First-principles data

Compound; Symmetry; Theory; Average on-site force constant of K [N/m]; Average on-site force constant of Lu [N/m]; Average on-site force constant of P [N/m]; Average on-site force constant of O [N/m]
KLuP2O7; P21/c; r2SCAN meta-GGA; 25; 272; 1037; 361